DFT results

[PBE] Li2ZnSi2O6 (#3): hole conductivity effective mass (directional harmonic mean) = 2.362 m_e
[PBE+D3(BJ)] 2H-WSSe (P63mc), sheet, 1 layer: hole conductivity effective mass (directional harmonic mean) = 0.469 m_e
[PBE] Hf2SnGeO8 (Immm): hole conductivity effective mass (directional harmonic mean) = 1.707 m_e
[PBE] GaAl5Sb3As3 (Pm): hole conductivity effective mass (directional harmonic mean) = 0.170 m_e
[LDA] SbI3Cl7F (#1): hole conductivity effective mass (directional harmonic mean) = 3.044 m_e
[SCAN] ordered Sn0.375Si0.625 (#1): hole conductivity effective mass (directional harmonic mean) = 0.140 m_e
[LDA] ordered In0.5Ga0.5S (#160): hole conductivity effective mass (directional harmonic mean) = 0.254 m_e, shear modulus (VRH average) = 20.76 GPa, VRH Young's modulus = 52.29 GPa, single-crystal elastic constant C11 = 101.8 GPa, single-crystal elastic constant C12 = 30.51 GPa
[LDA] Zn3Si2GeN6 (#12): hole conductivity effective mass (directional harmonic mean) = 0.745 m_e
[PBE+D3(BJ)] GaB3N3As (Cm), sheet, 1 layer: hole conductivity effective mass (directional harmonic mean) = 0.256 m_e
[r2SCAN] diantimony tritelluride (Sb2Te3), two-dimensional structure (remark: doubtful): hole conductivity effective mass (directional harmonic mean) = 0.659 m_e
[rev-vdW-DF2] Si3H (#164): hole conductivity effective mass (directional harmonic mean) = 0.307 m_e
[LDA] NaAgAu2F8 (I422) (remark: doubtful): hole conductivity effective mass (directional harmonic mean) = 5.933 m_e
[PBEsol] In2Ga4As3P3 (#8): hole conductivity effective mass (directional harmonic mean) = 0.103 m_e, ΔE_mix vs. Cm InGa2P3 and Cm InGa2As3 = 5.512 meV per atom
[r2SCAN+rVV10] 2H-MoTe2 (P63/mmc): hole conductivity effective mass (directional harmonic mean) = 1.350 m_e
[PBEsol+D3(BJ)] Ga2AlBAs4 (#6): hole conductivity effective mass (directional harmonic mean) = 0.160 m_e, ΔE_mix vs. Pmn21 GaAlAs2 and Pmn21 GaBAs2 = 44.18 meV per atom
[PBEsol] GeSiAs2O (#9): hole conductivity effective mass (directional harmonic mean) = 0.505 m_e, shear modulus (VRH average) = 25.14 GPa, VRH Young's modulus = 58.91 GPa, Poisson's ratio (Voigt–Reuss–Hill average) = 0.171, longitudinal sound speed in the polycrystalline material = 3.820 km s⁻¹, transverse elastic wave velocity in the polycrystal = 2.405 km s⁻¹
[r2SCAN] Hf3Zr3N6SO2 (#8): hole conductivity effective mass (directional harmonic mean) = 0.690 m_e, ΔE_mix vs. Cm HfZrN2O and Cm HfZrN2S = 65.53 meV per atom
[vdW-DF-cx] W2MoS3Se3 (Cm): hole conductivity effective mass (directional harmonic mean) = 0.763 m_e
[PBE] Mg2SnSiP4 (#82): hole conductivity effective mass (directional harmonic mean) = 0.381 m_e, shear modulus (VRH average) = 30.47 GPa, VRH Young's modulus = 78.88 GPa, highest Gamma-point phonon wavenumber of the calculated cell = 445.7 cm⁻¹, ΔE_mix vs. I-42d MgSiP2 and I-42d MgSnP2 = 4.472 meV per atom, Poisson's ratio (Voigt–Reuss–Hill average) = 0.295
[r2SCAN+rVV10] cadmium diiodide (CdI2) (#160), two-dimensional structure, number of layers: 1: hole conductivity effective mass (directional harmonic mean) = 0.751 m_e
[PBE] GeSn3Si2N8 (#6) (remark: doubtful): hole conductivity effective mass (directional harmonic mean) = 2.447 m_e
[PBEsol] SiC3O8 (C2): hole conductivity effective mass (directional harmonic mean) = 1.787 m_e, shear modulus (VRH average) = 90.51 GPa, VRH Young's modulus = 202.9 GPa, highest Gamma-point phonon wavenumber of the calculated cell = 1231 cm⁻¹, ΔE_mix vs. P41212 SiO2 and P41212 CO2 = 30.75 meV per atom, Poisson's ratio (Voigt–Reuss–Hill average) = 0.121
[TPSS] Pb4HfZrSn2O12 (#38): hole conductivity effective mass (directional harmonic mean) = 0.627 m_e
[revPBE+D3(BJ)] 6R-plumbous iodide, two-dimensional structure, 2 layers thick: hole conductivity effective mass (directional harmonic mean) = 1.585 m_e
[r2SCAN+rVV10] germanium(IV) oxide (GeO2) (#182): hole conductivity effective mass (directional harmonic mean) = 2.540 m_e
[r2SCAN+rVV10] alpha-mercury(I) molybdate, two-dimensional structure, 2 layers thick: hole conductivity effective mass (directional harmonic mean) = 0.810 m_e
[PBE] BaNaCuO2 (#15) (remark: doubtful): hole conductivity effective mass (directional harmonic mean) = 4.342 m_e
[PBE+D3] ordered SnS0.25Se1.75 (#6): hole conductivity effective mass (directional harmonic mean) = 0.628 m_e
[PBEsol] HfZrSi2C4 (Cm): hole conductivity effective mass (directional harmonic mean) = 2.039 m_e, ΔE_mix vs. Cm HfSiC2 and Cm ZrSiC2 = -1.342 meV per atom
[rVV10] Ge4STe2Se (#6): hole conductivity effective mass (directional harmonic mean) = 0.572 m_e, shear modulus (VRH average) = 12.23 GPa, VRH Young's modulus = 31.71 GPa, highest Gamma-point phonon wavenumber of the calculated cell = 276.1 cm⁻¹, Poisson's ratio (Voigt–Reuss–Hill average) = 0.296
[r2SCAN] Y6Sc4InGaN12 (#12): hole conductivity effective mass (directional harmonic mean) = 0.461 m_e
[PBE] CSi11 (#5): hole conductivity effective mass (directional harmonic mean) = 0.246 m_e